Simulation summary

| compound | case | functional | remark | segregation energy from its most stable site in bulk Ru (negative if bound) (mean per solute atom) [eV] |
|---|---|---|---|---|
| O at the 77° (9 -5 -4 -3)/(-3 8 -5 -7) asymmetric GB in hcp Ru | lowest arrangement found, 2.17 solute atoms per nm² | RPBE | not checked against measurements; the solute changed the boundary's structure | -2.44 |